Computed values

We ran r²SCAN on a (2-1-12)-oriented surface of Pt8Ge in P-31m, No. 162 and found that its surface formation energy is 1.49 J m⁻².
We ran r²SCAN+rVV10 on a (1 0 2)-oriented surface of BeCdTe2 in I-42d, No. 122 and found that its surface formation energy is 0.45 J m⁻².
When a (1 1 1)-oriented surface of Co2Fe3Mn3Zr4 in Amm2, No. 38 is calculated with r²SCAN, the surface formation energy is 2.26 J m⁻².
We ran r²SCAN on a (2 1 0)-oriented surface of Ga8CuLi7Te16 in P-4, No. 81 and found that its surface formation energy is 0.52 J m⁻².
When the (001) surface of Co13Ni3 in Amm2 is calculated with r²SCAN, the surface formation energy is 2.41 J m⁻².
When a (10-12)-oriented surface of B4As3S4 in P-3, No. 147 is calculated with r²SCAN+rVV10, the surface formation energy is 0.48 J m⁻².
When the (01-12) surface of La15Al16O48 in R32 is calculated with r²SCAN, the surface formation energy is 1.36 J m⁻².
When the (0001) surface of In2Ti4N5 in R-3m is calculated with r²SCAN, the surface formation energy is 0.33 J m⁻².
We ran r²SCAN+rVV10 on the (103) surface of LaDyO2Cl2 in P4mm and found that its surface formation energy is 0.76 J m⁻².
When a (0 0 1)-oriented surface of Pb2PtPd4Hf in I4/mmm, No. 139 is calculated with r²SCAN, the surface formation energy is 0.20 J m⁻².
We ran r²SCAN on the (112) surface of Yb2TaN3 in C2/c (remark: may be polar) and found that its surface formation energy is 1.34 J m⁻².
We ran r²SCAN+rVV10 on a (3 1 0)-oriented surface of tetragonal AuCsI3 perovskite in I4/mmm, No. 139 and found that its surface formation energy is 0.27 J m⁻².
When a (10-14)-oriented surface of TbLiSe2 in R-3m, No. 166 is calculated with r²SCAN, the surface formation energy is 0.45 J m⁻².
When a (1 0 7)-oriented surface of AlPd2 in I4/mmm, No. 139 is calculated with r²SCAN, the surface formation energy is 1.64 J m⁻².
When the (01-18) surface of Zr3TaN4 in R-3m is calculated with r²SCAN, the surface formation energy is 1.46 J m⁻².
We ran r²SCAN on the (201) surface of BaPtSi in P213 and found that its surface formation energy is 1.00 J m⁻².
We ran r²SCAN+rVV10 on a (11-20)-oriented surface of 3R-niobium disulfide and found that its surface formation energy is 1.41 J m⁻².
We ran r²SCAN on a (1 1 4)-oriented surface of cadmium pyroniobate in I-42d, No. 122 (remark: perhaps lowered by a distortion) and found that its surface formation energy is 1.21 J m⁻².
When a (2 1 0)-oriented surface of pyrochlore aluminum fluoride is calculated with r²SCAN, the surface formation energy is 0.92 J m⁻².
We ran r²SCAN+rVV10 on the (10-10) surface of AgAl3 in P63/mmc and found that its surface formation energy is 0.66 J m⁻².
When the (013) surface of SiH2S in Amm2 is calculated with r²SCAN+rVV10, the surface formation energy is 0.16 J m⁻².
When a (1 0 1)-oriented surface of VCrO5 in P2_1/m, No. 11 is calculated with r²SCAN+U+rVV10, the surface formation energy is 0.50 J m⁻².
When a (1 0 3)-oriented surface of AlCuBPN4 in I-4, No. 82 is calculated with r²SCAN (remark: may be polar), the surface formation energy is 2.03 J m⁻².
We ran r²SCAN on a (2 1 2)-oriented surface of Ga2AuTi in P4/mmm, No. 123 and found that its surface formation energy is 1.35 J m⁻².